HSE06 (relaxed in HSE06) gives a single N2 molecule in an interstitial position in amorphous In2O3 (remark: a learned potential made the glass; not checked against measurements; a lower hop is often missed; one hop doesn't show how mobile it is; the sites that gave a value needn't be typical) a N2 migration barrier standard deviation (lowest single hop per site, over sites next to voids, defect charge 0) of 0.56 eV.